Simulation summary

Li<sub>4</sub>ZnO<sub>3</sub> in I-4m2; r²SCAN+rVV10; net moment 0.00 μB per atom
RbYS<sub>2</sub> in R-3m; r2SCAN; net moment 0.00 μB per atom
BaAg2P4 in Fddd; r²SCAN+rVV10; net moment 0.00 μB per atom
Na3Ac3Se2S4 in P-3m1; r2SCAN; net moment 0.00 μB per atom
full-Heusler Li<sub>2</sub>CaSn; HSE06; net moment 0.00 μB per atom
CsRbPtP2 in Cmcm; r²SCAN+rVV10; net moment 0.00 μB per atom
HoScB4 in Pbam; r2SCAN (remark: 4f moments left out); net moment 0.00 μB per atom
Cs<sub>2</sub>InF<sub>5</sub> in Cmmm; r2SCAN; net moment 0.00 μB per atom
ScRh4Al6 in P-6m2; r2SCAN; net moment 0.00 μB per atom
HfMo<sub>2</sub>B<sub>3</sub> in Cmcm; r2SCAN; net moment 0.00 μB per atom
RbInSi<sub>2</sub>S<sub>6</sub> in I4/mcm; r²SCAN+rVV10; net moment 0.00 μB per atom
NaAu<sub>3</sub>S<sub>2</sub> in Cccm; r²SCAN+rVV10; net moment 0.00 μB per atom
Hg2HfCl6 in C2/m; HSE06+D3; net moment 0.00 μB per atom
ScGaCl<sub>4</sub> in P2/c; r²SCAN+D4; net moment 0.00 μB per atom
Li3Tl7 in P63mc; r2SCAN; net moment 0.00 μB per atom
Y3Ru2Ge3 in Cmcm; r²SCAN+rVV10; net moment 0.00 μB per atom
CaWN<sub>3</sub> in P1; PBEsol; net moment 0.00 μB per atom
KNaNiP in P2<sub>1</sub>/m; r²SCAN+rVV10 (remark: the magnetic order is undecided); net moment 0.00 μB per atom
pseudowollastonite-type SrGeO<sub>3</sub> in C2/c; r2SCAN; net moment 0.00 μB per atom
cadmium thiogallate (CdGa<sub>2</sub>S<sub>4</sub>); r²SCAN+rVV10; net moment 0.00 μB per atom
RePTe in Pmn21; r²SCAN+rVV10; net moment 0.00 μB per atom
BaSnCl<sub>4</sub> in Amm2; r2SCAN; net moment 0.00 μB per atom
Mg2PtSi in P63/mmc; r2SCAN; net moment 0.00 μB per atom
UCoC<sub>2</sub> in Amm2; r2SCAN; net moment 0.00 μB per atom
TaPdTe<sub>5</sub> in Cmcm; r²SCAN+rVV10; net moment 0.00 μB per atom
RaBa3Ta2O9 in P-3c1; r²SCAN+rVV10; net moment 0.00 μB per atom
CsTlO(CO<sub>3</sub>) in P-6; r2SCAN; net moment 0.00 μB per atom
Hg<sub>4</sub>As<sub>2</sub>IBr in Pmma; r²SCAN+rVV10; net moment 0.00 μB per atom
Re<sub>3</sub>BeAlSi<sub>4</sub> in Cm; HSE06; net moment 0.00 μB per atom
ReBe<sub>2</sub> in P6<sub>3</sub>/mmc; r2SCAN; net moment 0.00 μB per atom
CaPb<sub>2</sub>I<sub>6</sub> in P-31m; r²SCAN+rVV10; net moment 0.00 μB per atom
Nb2BSb in P63/mmc; r2SCAN; net moment 0.00 μB per atom